Simulation summary

RPBE ΔSCF on r²SCAN+rVV10 geometries predicts that a surface Cu atom (bonded to 9 Cu, and to O of the adsorbate; 0.1 Å above the adsorbate-free surface's top heavy atom; one of 2 alike) beside intact adsorbed SiMe(OMe)3 on pristine copper (111) substrate (coverage 1.14 per nm²) (remark: its lab check passed, but had no case like this) has a Cu 2p3/2 BE (vs. EF, one-point calibration to experiment) of 932.47 eV and a Cu 2p3/2 binding energy shift relative to the substrate peak of -0.35 eV.